| formula | theory | remark | dielectric film density [g/cm³] | insulator's high-frequency relative permittivity ε_∞ |
|---|---|---|---|---|
| interface between a-Al₀.₆Mg₀.₄O₁.₁₁N₀.₁₂ and GaN | r²SCAN | a learned potential made the glass | 2.838 | 2.819 |
| amorphous In0.6Y0.4O1.5 on GaN | r²SCAN | a learned potential made the glass | 5.985 | 4.089 |
| interface between a-Ta₀.₇Ca₀.₃O₁.₂₅N₀.₅₃ and ML MoS₂ | r²SCAN | a learned potential made the glass; this method failed its lab check | 6.624 | 4.399 |
| interface between a-LaO₁.₂₉N₀.₁₄ and InP | r²SCAN | a learned potential made the glass; this method failed its lab check | 6.147 | 4.568 |
| interface between a-Sc₂Ti₂O₇ and GaN | r²SCAN | a learned potential made the glass | 3.441 | 4.305 |
| interface between a-Ta₀.₈Nd₀.₂O₂.₃ and GaN | r²SCAN | a learned potential made the glass | 7.244 | 4.042 |
| interface between a-Zr₀.₆Sc₀.₄O₁.₈ and InAs | r²SCAN | a learned potential made the glass; this method failed its lab check | 4.486 | 4.206 |
| interface between a-Zr₀.₉Al₀.₁O₁.₁₉N₀.₅₁ and GaN | r²SCAN | a learned potential made the glass | 5.181 | 5.346 |
| interface between a-La₀.₉Mg₀.₁O₁.₄₅ and GaN | r²SCAN | a learned potential made the glass | 5.860 | 4.126 |
| interface between a-La₀.₆Ta₀.₄O₁.₉ and GaN | r²SCAN | a learned potential made the glass | 6.863 | 4.043 |
| interface between a-Al₂Si₂O₇ and Si | r²SCAN | a learned potential made the glass; this method failed its lab check | 2.375 | 2.264 |
| interface between a-Si₀.₅Zr₀.₅O₁.₇₁N₀.₁₉ and 4H-SiC | r²SCAN | a learned potential made the glass | 3.664 | 3.333 |
| interface between a-Sn₀.₆La₀.₄O₁.₈ and 4H-SiC | r²SCAN | a learned potential made the glass | 6.166 | 3.949 |
| interface between a-Y₀.₈B₀.₂O₁.₅ and 4H-SiC | r²SCAN | a learned potential made the glass | 4.644 | 3.520 |
| interface between a-Hf₀.₆Sc₀.₄O₁.₈ and ML MoTe₂ | r²SCAN | a learned potential made the glass; this method failed its lab check | 7.008 | 4.088 |
| amorphous Ta0.7Sc0.3O2.2 on GaN | r²SCAN | a learned potential made the glass | 6.110 | 3.789 |